Crystal; System; Functional; Remark; Calculated mean energy of the Re d level in the gap (above the valence band edge) [eV]; Calculated bottom of the Re d level in the gap (above the valence band edge) [eV]; Calculated top of the Re d level in the gap (above the valence band edge) [eV]; Filling of the Re d level in the gap [%]; Share on Re of the Re d level in the gap [%]
2H-WSe2 (P63/mmc) containing 2.0×10²¹ cm⁻³ substitutional Re_W defects (12.5% of W sites); bulk van der Waals crystal, ordered neutral dopants, lattice fixed at undoped-host r2SCAN+rVV10 values, mm2 (C2v) site, without spin-orbit coupling; TASK on r²SCAN+rVV10 geometries; "not checked against measurements; another form is close in energy, and other methods may prefer it; its carriers are neither clearly free nor bound"; 1.17; 0.690; 1.54; 39; 38